{"compound": "ordered Ga0.6Al0.4P0.4Sb0.6 (11-20) surface", "space_group": "#160", "system": "8.3 Å thin film", "method": "DFT-PBEsol", "ionisation energy [eV]": 4.92}